Simulation summary

compound, symmetry, method, result
Zr4SnC2Se, P-6m2, r²SCAN, bulk modulus 144 GPa
AgGe₃Te₄, "Imm2, No. 44", r²SCAN+rVV10, "electrons per atom (filled shells, Ag 4d) 9.8; band centre from the Fermi level (filled shells, Ag 4d) -4.36 eV; electrons per atom (filled shells, Ge 4s) 1.8; band centre from the Fermi level (filled shells, Ge 4s) -7.60 eV; electrons per atom (filled shells, Ge 4p) 2.3; electrons per atom (filled shells, Te 5s) 1.8"
MnPd₆Zr, "P4/mmm, No. 123", r²SCAN, quadrupole coupling size (Mn) 2.22 MHz; highest NQR line (Mn) 0.666 MHz
CaCuFSe, "P4/nmm, No. 129", r²SCAN, hole mass (in the ab plane) 0.71 m_e
C₂KLaO₆, "C2/c, No. 15", r²SCAN, "electrons per atom (filled shells, C 2p) 1.4; band centre from the valence band top (filled shells, C 2p) -5.77 eV; electrons per atom (filled shells, O 2p) 4.7; band centre from the valence band top (filled shells, O 2p) -2.92 eV"
ordered ZrAsTe₀.₅Se₀.₅, "Imm2, No. 44", r²SCAN, interband ε2 (0.5 eV) 38; interband ε2 (0.75 eV) 23; interband ε2 (1 eV) 19; interband ε2 (1.25 eV) 19; interband ε2 (1.5 eV) 29; interband ε2 (2 eV) 14
CoInY₃, "P1̄, No. 2", r²SCAN, plasma frequency 1.69 eV; rms Fermi velocity 2.18 ×10⁵ m/s; resistivity times mean free path 40.6 ×10⁻¹⁶ Ω m²; lowest plasma frequency 1.18 eV; highest plasma frequency 2.15 eV; resistivity times mean free path along best axis 26.5 ×10⁻¹⁶ Ω m²
C₁₂H₁₆Br₂MnN₈, "C2/c, No. 15", r²SCAN+rVV10 shifted to the HSE06 gap, refractive index at long wavelengths 1.70; electronic permittivity 2.88; refractive index at 589 nm 1.72; birefringence at long wavelengths 0.086; birefringence at 589 nm 0.091; Abbe number 43
AuBa₂In₅, "Cmcm, No. 63", r²SCAN, interband ε2 (3 eV) 13; interband ε2 (5 eV) 3.9
Cl₈Mn₂Pd, "C2/m, No. 12", r²SCAN+U+rVV10, net moment 0.00 μB/atom
BiDyK₂S₄, "P2/m, No. 10", r²SCAN+rVV10, nearest neighbours (Dy–S) 2.76 Å; nearest neighbours (Bi–S) 2.83 Å; nearest neighbours (K–S) 3.14 Å
Au₅BiMn, "P4/mmm, No. 123", r²SCAN, net moment 0.00 μB/atom